Computed values

Zr2WRu3Si3 (Amm2) by TPSS -> average DOS within approximately ±0.2 eV of the Fermi level 0.566 states/eV per atom
Ir2SrSiGe (#107) by DFT-HSE06 -> average DOS within approximately ±0.2 eV of the Fermi level 0.203 states/eV per atom, modulus of rigidity (Hill average) 89.77 GPa, aggregate Young's modulus Y (VRH) 213.9 GPa, C<sub>11</sub> 280.7 GPa, C<sub>12</sub> 91.63 GPa, C<sub>13</sub> 57.70 GPa
AlLu<sub>4</sub>Mg<sub>3</sub> (P4/mmm, No. 123), +2.4% biaxial strain in (001), no Poisson relaxation by DFT-PBEsol -> average DOS within approximately ±0.2 eV of the Fermi level 0.840 states/eV per atom, ΔE vs. the undeformed cell 8.818 meV/atom, avg. in-plane stress (+ = tension) 2.428 GPa
Ni<sub>3</sub>Mo (Pmmm, No. 47) by DFT-PBEsol -> average DOS within approximately ±0.2 eV of the Fermi level 1.057 states/eV per atom, Fermi velocity averaged over the Fermi surface 2.828 10⁵ m/s, modulus of rigidity (Hill average) 99.46 GPa, aggregate Young's modulus Y (VRH) 263.3 GPa, energy per atom referenced to the Pmmn structure 94.25 meV/atom, VRH Poisson's ratio 0.324
In (Pa-3, No. 205) by DFT (LDA) -> average DOS within approximately ±0.2 eV of the Fermi level 0.432 states/eV per atom
Zr4GaSi (I422), at 3 GPa by DFT (LDA) -> average DOS within approximately ±0.2 eV of the Fermi level 0.764 states/eV per atom
TaS<sub>2</sub> (R-3m, No. 166), under 1.5 GPa pressure by SCAN -> average DOS within approximately ±0.2 eV of the Fermi level 0.491 states/eV per atom
Zr<sub>3</sub>NO (R-3, No. 148), [1-100], [0001] shear strain component = +3.38% by MS-B86bl -> average DOS within approximately ±0.2 eV of the Fermi level 0.467 states/eV per atom
Sn<sub>2</sub>NbS<sub>4</sub>Se<sub>2</sub> (P3m1, No. 156), lattice parameters set to NbMo<sub>2</sub>S<sub>4</sub>Se<sub>2</sub> values by r²SCAN+D3(BJ) -> average DOS within approximately ±0.2 eV of the Fermi level 0.355 states/eV per atom
In<sub>2</sub>Ag<sub>4</sub>YCe (P4/mmm, No. 123) by DFT-r2SCAN (remark: doubtful) -> average DOS within approximately ±0.2 eV of the Fermi level 0.815 states/eV per atom, maximum local spin moment 0.867 μ_B
Ti4MoGeSi2 (Imm2), +2.4% biaxial strain in the (001) plane, other dimensions held by r²SCAN+SOC -> average DOS within approximately ±0.2 eV of the Fermi level 0.597 states/eV per atom
Ca2YPt2PdGa3 (Amm2), at 3 GPa by DFT-r2SCAN -> average DOS within approximately ±0.2 eV of the Fermi level 0.487 states/eV per atom
EuMgBi2 (I4/mmm) by PBEsol+SOC (remark: doubtful: the average over energy may be far from the value at the Fermi level itself, and can even change the other way) -> average DOS within approximately ±0.2 eV of the Fermi level 1.176 states/eV per atom
Bi<sub>3</sub>InSe<sub>2</sub>Te<sub>4</sub> (Imm2, No. 44) by DFT-PBEsol -> average DOS within approximately ±0.2 eV of the Fermi level 0.554 states/eV per atom
HgRuBa<sub>2</sub>N (P4/mmm, No. 123) by DFT (LDA) -> average DOS within approximately ±0.2 eV of the Fermi level 0.495 states/eV per atom
In<sub>2</sub>Hf<sub>3</sub> (R-3m, No. 166) by SCAN+rVV10 -> average DOS within approximately ±0.2 eV of the Fermi level 0.909 states/eV per atom
Sc<sub>2</sub>Se (P6<sub>3</sub>mc, No. 186), lattice parameters set to Sc<sub>2</sub>S values by DFT-PBEsol -> average DOS within approximately ±0.2 eV of the Fermi level 0.866 states/eV per atom
PdHf<sub>4</sub> (Fmmm, No. 69), lattice parameters set to Ta<sub>4</sub>Pd values by vdW-DF2 -> average DOS within approximately ±0.2 eV of the Fermi level 1.190 states/eV per atom
Zr<sub>3</sub>HfSb<sub>2</sub>As<sub>2</sub> (P3m1, No. 156) by r²SCAN-L (remark: doubtful) -> average DOS within approximately ±0.2 eV of the Fermi level 0.278 states/eV per atom
Ag<sub>3</sub>POTe<sub>3</sub> (Cm, No. 8) by DFT-PBEsol -> average DOS within approximately ±0.2 eV of the Fermi level 0.028 states/eV per atom
LaNiPtSn2 (P4/nmm) by DFT (LDA) -> average DOS within approximately ±0.2 eV of the Fermi level 0.589 states/eV per atom
AlIn<sub>2</sub>La<sub>6</sub>Ge (F222, No. 22) by DFT-PBEsol -> average DOS within approximately ±0.2 eV of the Fermi level 0.806 states/eV per atom
Pd<sub>7</sub>W (Fm-3m, No. 225) by DFT-r2SCAN -> average DOS within approximately ±0.2 eV of the Fermi level 0.898 states/eV per atom
Sn<sub>2</sub>NiPd (P4mm, No. 99), +4.5% biaxial strain in (001), no Poisson relaxation by DFT-HSE06 -> average DOS within approximately ±0.2 eV of the Fermi level 0.304 states/eV per atom, Fermi velocity averaged over the Fermi surface 7.805 10⁵ m/s
PtSrGe<sub>2</sub> (R-3m, No. 166) by r²SCAN+rVV10 -> average DOS within approximately ±0.2 eV of the Fermi level 0.292 states/eV per atom, Fermi velocity averaged over the Fermi surface 7.593 10⁵ m/s
Ga<sub>3</sub>Hg<sub>4</sub>MgCa<sub>2</sub> (P-4m2, No. 115), lattice parameters set to Ca<sub>2</sub>MgAu<sub>4</sub>Ga<sub>3</sub> values by DFT (LDA) -> average DOS within approximately ±0.2 eV of the Fermi level 0.385 states/eV per atom
Ag2CoAl3 (P3m1) by PBEsol+SOC (remark: doubtful) -> average DOS within approximately ±0.2 eV of the Fermi level 0.545 states/eV per atom
Ir3Co (I4/mmm), +2% uniaxial strain along [001] by DFT-PBEsol -> average DOS within approximately ±0.2 eV of the Fermi level 1.210 states/eV per atom, Fermi velocity averaged over the Fermi surface 4.297 10⁵ m/s, spin polarization near E<sub>F</sub> -0.06 %, maximum local spin moment 0.997 μ_B, orbital magnetic moment of the most magnetic element 0.007 μ_B, ΔE vs. the undeformed cell 6.723 meV/atom
Al<sub>2</sub>Pt<sub>2</sub>Co (Imm2, No. 44), lattice parameters set to CoAg<sub>2</sub>Al<sub>2</sub> values by DFT-r2SCAN (remark: doubtful) -> average DOS within approximately ±0.2 eV of the Fermi level 0.644 states/eV per atom, spin polarization near E<sub>F</sub> -56.97 %
Al<sub>2</sub>ZnNi<sub>3</sub> (P4/mmm, No. 123) by DFT-r2SCAN -> average DOS within approximately ±0.2 eV of the Fermi level 0.448 states/eV per atom
NbTa<sub>2</sub>SiC<sub>4</sub> (P3m1, No. 156) by DFT-HSE06 -> average DOS within approximately ±0.2 eV of the Fermi level 0.370 states/eV per atom
SnTe<sub>2</sub> (I4/mcm, No. 140), lattice parameters set to PbTe<sub>2</sub> values by r²SCAN-L -> average DOS within approximately ±0.2 eV of the Fermi level 0.086 states/eV per atom